We ran r2SCAN+rVV10 on BaCaNi3 in P3m1 and found that its states at the Fermi level is 0.64 per eV per atom.